First-principles data

Task: estimate the HSE06-D3(BJ)//r2SCAN+rVV10 with a ωB97M-V cluster correction result for the etch step (*O)2(*SiH)SiH + H2O2(g) → (*O)2SiH(OH) + *SiH(OH) (H2O2 breaking the Si-Si dimer bond; O inserted in two of its back bonds) on Si(100)-(2×1) slab fully H-capped at the dimers, one H per dimer atom (1.18 nm² supercell) (remark: not checked against measurements).
Answer: adsorption energy E_ads prior to reaction, with negative values for exothermic adsorption -0.32 eV and E(product) − E(separated reactants) -6.12 eV